First-principles data

Ti2Nb3Mo4 (I4/mmm), (001) surface by r²SCAN -> surface energy γ 2.3 J/m²